| Crystal | Case | Theory | Remark | Result |
|---|---|---|---|---|
| substitutionally Cl-doped w-CdS (P6_3mc), Cl on 6.25% of the S sites, 1.2×10²¹ cm⁻³ | ordered array of neutral impurities with 3m local symmetry, at the pure host's r2SCAN+rVV10 lattice parameters | r2SCAN | not checked against measurements | mean nearest-neighbor distance of Cl 2.718 Å; shortest nearest-neighbor distance of Cl 2.709 Å; longest nearest-neighbor distance of Cl 2.745 Å; displacement of Cl from the lattice site 0.04 Å; mean nearest-neighbor distance of the replaced atom in the undoped host 2.534 Å |
| cubic ZnS (F-43m) doped with Cl on 3.12% of the S sites (8.0×10²⁰ cm⁻³) | neutral dopants in a periodic supercell, lattice constants fixed at the undoped r2SCAN values, -43m site symmetry | r2SCAN | not checked against measurements | mean nearest-neighbor distance of Cl 2.543 Å; displacement of Cl from the lattice site 0.00 Å; mean nearest-neighbor distance of the replaced atom in the undoped host 2.334 Å |